Simulation summary

formula  symmetry  system  functional  remark  result  experiment
freestanding (101)-oriented nonpolar Pbcn ZrO2 thin film with a thickness of 8 cation layers  -  top and bottom surfaces each with 3 H2O added per 41 Å², Miller indices of the 5.0 × 5.6 × 5.2 Å cell  r²SCAN+rVV10  this method missed its lab check; the Pbcn crystal isn't quite a minimum  surface energy per unit area (mean of both faces, relative to the crystal and free H2O at 0 K) -0.1 J m⁻²  -
Mo self-diffusion in bulk Mo  -  -  RPBE+D4  the same calculation in r2SCAN missed its lab check  formation energy of the Mo self-interstitial atom (SIA) 7.99 eV  -
amorphous Ta2O5 film surface with an areal OH density of 4.7/nm²  -  MoO2Cl2 adsorbed on a full inhibitor layer of ethanol (bound by EtOH + OH* → C2H5O* + H2O; 4.7 per nm²), less one molecule per cell,, at a gas pressure of 10 Pa, in a 1.27 nm² simulation cell  transition-state theory on rev-vdW-DF2//r²SCAN+rVV10  not checked against measurements; one patch of a glass that a learned potential made; the slab has a lower form; with estimated vibrations  log10(equilibrium coverage) of the molecularly adsorbed species at 400 °C, as a fraction of sites and with reactions neglected -8.0  -
third transition state in the aqueous cleavage of the Si-N bond of Si(NH2)3-NHSi(OH)3 (a cluster model of silicon nitride) by water  -  3 further explicit waters, in pure water, associative path; at this point: H transfer  ωB97M-V/SMD//B3LYP-D4  -  Si(central)–N(leaving) Wiberg index 0.45; net atomic charge of the silicon centre from intrinsic atomic orbitals 1.75 e; partial charge on the leaving nitrogen from intrinsic atomic orbital analysis -0.96 e  -
fluorinated (110)-oriented rutile SnO2 with a surface fluorine concentration of 9.3 atoms nm⁻²  -  reaction Sn* + 4 F* + 3 HCl(g) → Sn vacancy + SnFCl3(g) + 3 HF(g) at a top Sn atom (originally bonded to 5 O and 1 F), 1.29 nm^2 surface supercell  RPBE//r²SCAN+rVV10  r2SCAN+rVV10 missed its lab check on which materials etch; sensitive to the slab's thickness  energy change of the overall reaction per etched atom 1.60 eV  -
the gas-phase ion-pair formation e⁻ + ZnCl2 → ZnCl⁺ + Cl⁻ + e⁻  -  -  r²SCAN-D4//ωB97X-D3(BJ)  not checked against measurements  thermochemical onset at 0 K 9.92 eV  -
wurtzite-type Zn0.67Mg0.33O containing La at 12.5% of cation sites and charge-balancing cation vacancies at 6.25% of cation sites  -  zero stress, one Zn23Mg16La6O48 special quasirandom structure (SQS), single-domain  r²SCAN+rVV10  -  clamped-ion piezoelectric stress constant e33 -0.36 C/m2; e33 (internal-strain contribution) 1.82 C/m2; C33 (clamped-ion) 260 GPa  -
wurtzite GaN with Ca on 16.7% of the cation sites and Ti on 16.7% of the cation sites  -  stress-free, one quasi-random Ga32Ca8Ti8N48 cell  r2SCAN  not checked against measurements  lattice parameter a 3.307 Å; unit-cell parameter c 5.260 Å  -
AlMe3 adsorbed on hydroxylated bixbyite In2O3(111), with 3.4 bridging OH per nm²  -  coverage 0.56 per nm², intact  r²SCAN+rVV10  at best metastable, as a reacted form is lower in r2SCAN+rVV10  E_def,surf 0.34 eV; energy cost of distorting the adsorbate from its free geometry to its adsorbed geometry 0.86 eV; interaction energy of the strained adsorbate and surface in the distortion/interaction analysis -3.39 eV; ΔE_c,nl on adsorption (nonlocal dispersion term) -0.44 eV  -
Lu2Ni2In  P4/mbm  r2SCAN-optimized geometry  HSE06  -  mean Fermi velocity v_F 5.78 ×10⁵ m/s  -
pair of neutral Co and Nb atoms in vacuum  -  ΔE = E_pair − ΣE_atom, lowest electronic state identified  scalar-relativistic Hartree-Fock  not checked against measurements  V(r = 0.25 Å) 11216.1 eV; V(r = 0.3 Å) 7272.0 eV; V(r = 0.35 Å) 4852.9 eV; V(r = 0.4 Å) 3386.3 eV; V(r = 0.45 Å) 2418.7 eV; V(r = 0.5 Å) 1764.7 eV  -
HF(a) + O(a) → OH(a) + F(a) on Cu(111)  -  -  harmonic transition-state theory on rev-vdW-DF2  this method missed its lab check on barriers; a lower minimum lies just before the saddle  log₁₀(k_1/s⁻¹), forward step, per site with θ = 1 for each adsorbed reactant, T = 200 °C 13.0; log₁₀(k_1/s⁻¹), forward step, per site with θ = 1 for each adsorbed reactant, T = 300 °C 13.1; log₁₀(k_1/s⁻¹), forward step, per site with θ = 1 for each adsorbed reactant, T = 400 °C 12.9  -
clean (11-20) surface of AlN  -  reaction Ga (adatom) + Al (top layer) → Ga (top layer) + Al (adatom) (an adatom's exchange into the top layer), periodic surface cell, 1.07 nm²  r²SCAN+rVV10  not checked against measurements  forward reaction barrier, E_a,fwd 2.80 eV; reverse barrier height E_b,rev 1.02 eV  -
silyl-transfer reaction MoOCl4 + Si2H6 → MoO(SiH3)Cl3 + SiH3Cl in the gas phase  -  -  ωB97X-D3(BJ)  -  reacting Mo-Cl bond length in reactant 1 2.27 Å; Mo–Cl Mayer bond order in the first reactant (reacting bond) 1.09; net charge on the Mo atom in reactant 1 by Hirshfeld partitioning 0.82 e; d(Si–Si) of the reacting bond in the second reactant 2.33 Å; Mayer bond order (MBO) of the second reactant's reacting Si–Si bond 0.95; reaction-site Si charge in the second reactant from Hirshfeld population analysis 0.2 e  -
monoclinic HfO2  -  C_i, spin magnetic moments of 0 and 1 μB in charge states 0 and -1, respectively, metastable in charge state -1  r2SCAN  a lower electronic state was found; one charge is never the lowest (negative U); the host also self-traps holes; from an extrapolated curve; such barriers missed their lab check, and real ones can be far lower  ΔE_b for h⁺ capture (Marcus), initial charge state -1 0.51 eV  -
gaseous CF3C(O)CHCO  -  -  ωB97M-V//ωB97X-D3(BJ)  not checked against measurements  adiabatic electron affinity 1.17 eV  -
bare Ru(0001)  -  reaction MoCl5 → MoCl4* + Cl* at a full inhibitor layer of butanal (bound by butanal → C4H7O* + ½ H2; 3.8 per nm²), less one molecule per cell,, 1.57 nm² cell  r²SCAN+rVV10  not checked against measurements; from a constrained structure, not a true saddle; the inhibitors move aside, over an unknown barrier  transition-state level, with the zero of energy at the separated reactants -4.19 eV; transition-state energy relative to the adsorbed state 0.13 eV; change in transition-state energy on inhibition, inhibited minus uninhibited, most favourable site on each surface 1.63 eV  -
gaseous HNEtMe  -  name: ethylmethylamine  r²SCAN-D4//ωB97X-D3(BJ)  this method's mean absolute error is over its lab check's limit  vertical ionization potential 8.54 eV  -
bond-breaking step that turns adsorbed CH3CH2CH3 into adsorbed CH3CH2CH2 plus hydrogen adatom on Ni/Si-terminated NiSi(111)  -  -  r²SCAN+rVV10//rev-vdW-DF2  not checked against measurements  ΔE_rxn (species adsorbed separately) -1.09 eV  -
NbSi2(10-11) surface  P6422  outer planes as cut: Si/Si/Si/Si at depths of 0.0/0.6/0.7/1.3 Å  RPBE//rev-vdW-DF2  not checked against measurements  work function Φ 4.9 eV  NbSi2 (P6222): work function 4.19 eV (298 K)
H out-diffusion at the Rh(110) surface  -  neglecting tunneling effects, 1.6 hydrogen atoms per square nanometer, reaching the best surface site from the best buried site no deeper than 2.15 Å  r²SCAN+rVV10 + harmonic transition-state theory on rescaled rev-vdW-DF2 geometries and vibrations  -  common logarithm of the first-order rate constant (s⁻¹) at 200 °C 12.3; common logarithm of the first-order rate constant (s⁻¹) at 300 °C 12.4; common logarithm of the first-order rate constant (s⁻¹) at 400 °C 12.5  -
Sr4Zr3O10 in the Ruddlesden-Popper structure  -  zero-stress P21/c geometry, axes as in the high-symmetry RP parent cell, a ≤ b  PBEsol  the same calculation in PBEsol on the r2SCAN+rVV10 structure missed its lab check; the Ruddlesden-Popper cell can't hold tilts that may lower it  electronic dielectric constant along a 4.46; b-axis optical permittivity 4.46; high-frequency dielectric constant along c 4.41  -
interstitial H in amorphous InGaZnO4 of low density (5.24 g/cm³)  -  168-atom sample no. 6  HSE06 (relaxed in HSE06)  a learned potential made the glass; not checked against measurements; the RPA puts such levels lower in energy; corrected for the glass's own relaxation  thermodynamic transition level (+1/-1) below E_C (most favorable site per charge state, only hydride configurations at q = -1) -0.50 eV; E_c − E(+1/-1), lowest-energy site for each charge state -0.25 eV  -
a single Ir adatom on Ir(111) with Sn in a quarter of its top layer  -  -  PBEsol  the same calculation in r2SCAN+rVV10 missed its lab check on metal adatoms; the added element's arrangement is assumed  adsorption energy referenced to the isolated gas-phase atom (negative if bound) -5.749 eV  -
the first intermediate in the aqueous cleavage of the Si-N bond of Si(NH2)2(OH)-NHSiH3 (a cluster model of silicon nitride) by water (helped by H2SO4)  -  3 further explicit waters, etchant at 1 mol/L, its parts already together, associative path; at this point: adduct  ωB97M-V/SMD//B3LYP-D4  -  Si(central)–N(leaving) Wiberg index 0.83; net atomic charge of the silicon centre from intrinsic atomic orbitals 1.79 e; partial charge on the leaving nitrogen from intrinsic atomic orbital analysis -1.18 e  -
zinc-blende SiC  -  Au_Si, uncharged, 3 unpaired e⁻  HSE06 (partly with r²SCAN force constants) + T-matrix and Boltzmann transport  the same calculation in r2SCAN missed its lab check; leaves out scattering by the defect's spin or reorientation; from a small supercell, whose images affect the defect strongly  defect concentration giving Δκ_L/κ_L,0 = −10% at 300 K 2.4e+18 per cm³; defect concentration giving Δκ_L/κ_L,0 = −50% at 300 K 3.9e+19 per cm³  -
gas-phase reaction MoCl5 + SiH(NH2)3 → MoHCl4 + SiCl(NH2)3  -  second reactant: a molecular model of a hydride on nitride; surface modeled: silicon nitride  PW6B95-D3(BJ)//ωB97X-D3(BJ)  not checked against measurements  ΔH‡(298 K) relative to separated reactants on the doublet surface -14.7 kJ mol⁻¹  -
Cl-terminated Si0.5Ge0.5(100)-(2×1) with one Cl per dimer atom  -  etch step (*Si)GeCl3 → *SiCl + GeCl2(g) (GeCl2 leaving; once the site has reacted with 2 HCl), on the Ge atom starting with three Ge–Cl bonds (2.15, 2.16, 2.16 Å) and one Ge–Si bond (2.45 Å), rupture of the 2.16 and 2.45 Å bonds, 1.22 nm² per cell  r²SCAN+rVV10  this method missed its lab check on barriers; includes the strain of a crowded layer; one random arrangement of the alloy  kinetic barrier 0.86 eV  -
Al-substituted 4H-SiC (P63mc, dopant concentration 7.6×10²⁰ cm⁻³, 1.56% of Si positions)  -  ordered neutral h-site dopants, 4 C neighbors, undoped-host lattice (r2SCAN), site sym. 3m, w/o SOC  HSE06 on r²SCAN geometries  not checked against measurements; another form is close in energy, and other methods may prefer it  number of mobile holes per impurity atom 1  -
low quartz (SiO2)  -  O_i–O_i, charge +1, spin 1/2, about C2 symmetry, nucleus: Si with 4 O at 1.60 to 1.64 Å, 2.75 Å from the atom with the most spin, mean of 2 alike  r²SCAN on HSE06 geometries  -  Voronoi spin population of the atom 0.000 electrons  -
fluorinated hexagonal wurtzite (P6_3mc) ZnO(10-10) with 11.9 F/nm²  -  ligand transfer F* + Hhfac → hfac* + HF, which hands hfac to a top Zn atom (originally bonded to 4 F and 1 O), 1.34 nm^2 surface supercell  HSE06-D3(BJ)//r²SCAN+rVV10  r2SCAN+rVV10 missed its lab check on barriers; a lower path may exist; the saddle may be that of another motion; the surface is metastable, as it has a lower form  intrinsic barrier from the adsorbed state 0.32 eV; relative energy of the transition state, with the separated reactants as zero -0.36 eV; energy barrier of the back reaction from the adsorbed products 0.14 eV; overall activation barrier including product desorption (maximum energy increase from any state to a subsequent one) 0.43 eV  -
gas-phase reaction SiH2(NEt2)2 + HF → SiH2F(NEt2) + HNEt2  -  -  r²SCAN-D4//PBE0-D3(BJ)  not checked against measurements; the barrier from the reactants' complex may be much higher  ΔH^‡ at 298 K for one step, referenced to isolated reactants -4.0 kJ mol⁻¹  -